Computed values

orthorhombic CoNi$_5$Al$_2$ in #38 by r2SCAN (remark: the magnetic order is undecided) => net magnetization 0.0 μB/atom
rhombohedral Bi$_2$SnTe$_4$ in #166 by r2SCAN+rVV10 => net magnetization 0.0 μB/atom
orthorhombic Sr$_3$La$_2$As$_4$ in #63 by r2SCAN => net magnetization 0.0 μB/atom
orthorhombic Co$_2$RhSi in #63 by r2SCAN => net magnetization 0.0 μB/atom
monoclinic RhNb$_3$O$_{10}$ in #6 by r2SCAN => net magnetization 0.0 μB/atom
V2PtSnSb2 in Cmcm by r2SCAN => net magnetization 0.0 μB/atom
layered perovskite Sr$_2$RuO$_4$ in #139 by r2SCAN (remark: the magnetic order is undecided) => net magnetization 0.3 μB/atom
tetragonal CoNiB in #127 by r2SCAN => net magnetization 0.0 μB/atom
tetragonal AgAu$_6$Zn$_2$Al in #99 by r2SCAN+rVV10 => net magnetization 0.0 μB/atom
tetragonal Mn$_3$Fe in #123 by r2SCAN => net magnetization 1.2 μB/atom
tetragonal YBi$_2$SbTe$_6$ in #123 by r2SCAN+rVV10 => net magnetization 0.0 μB/atom
orthorhombic Li$_2$Ti$_2$VN$_5$ in #36 by r2SCAN => net magnetization 0.0 μB/atom
Sr8V8O23 in I4/mmm by r2SCAN (remark: the magnetic order is undecided) => net magnetization 0.1 μB/atom
CoCO3 in R-3c by r2SCAN => net magnetization 0.0 μB/atom
tetragonal GeB$_2$Se$_5$ in #132 by r2SCAN+rVV10 => net magnetization 0.0 μB/atom
tetragonal AgNi$_2$N$_4$F$_5$ in #139 by r2SCAN+rVV10 => net magnetization 0.0 μB/atom
trigonal Sc(IO$_3$)(SeO$_4$) in #143 by r2SCAN => net magnetization 0.0 μB/atom
monoclinic MgPdInSb$_3$ in #4 by r2SCAN+rVV10 => net magnetization 0.0 μB/atom
triclinic Lu$_2$NiO$_5$ in #2 by r2SCAN+U => net magnetization 0.0 μB/atom
MnFeIr4Al2 in P4/mmm by r2SCAN => net magnetization 1.1 μB/atom
orthorhombic Pd$_3$Ge in #63 by r2SCAN => net magnetization 0.0 μB/atom
orthorhombic K$_2$CuP in #63 by optB86b-vdW => net magnetization 0.0 μB/atom
CaIn3Ge4 in P-3m1 by r2SCAN => net magnetization 0.0 μB/atom
cubic Rb$_3$AgO in #221 by r2SCAN => net magnetization 0.0 μB/atom
rhombohedral K$_3$CS$_3$Cl in #167 by r2SCAN => net magnetization 0.0 μB/atom
orthorhombic WMo$_2$O$_7$ in #19 by r2SCAN+rVV10 (remark: the magnetic order is undecided) => net magnetization 0.0 μB/atom
orthorhombic Y$_2$ScH$_6$ in #71 by r2SCAN => net magnetization 0.0 μB/atom
orthorhombic MnMoN in #31 by PBEsol => net magnetization 0.0 μB/atom
BaLaMnF7 in I4mm by r2SCAN+U => net magnetization 0.0 μB/atom
orthorhombic Zn$_4$In$_2$AsPTe$_4$ in #25 by r2SCAN+rVV10 => net magnetization 0.0 μB/atom
hexagonal Cs$_{12}$C$_2$Te$_5$ in #189 by r2SCAN => net magnetization 0.0 μB/atom
cubic KBe$_4$P$_3$ in #215 by r2SCAN => net magnetization 0.0 μB/atom